Calculated properties

reaction Ru(chd)(CO)3* + O* → Ru(CO)3* + cyclo[CH(O)CH2CH2CHCHCH]* on Ru(10-15), chd: 1,3-cyclohexadiene
functional: rev-vdW-DF2
remark: this method puts whole depositions too far uphill
reaction energy E_rxn, non-interacting separate adsorbates: -0.33 eV

reaction Mo(PhEt)* → Mo* + PhEt* on Mo(111), PhEt: ethylbenzene
functional: rev-vdW-DF2
remark: this method puts whole depositions too far uphill
reaction energy E_rxn, non-interacting separate adsorbates: 0.52 eV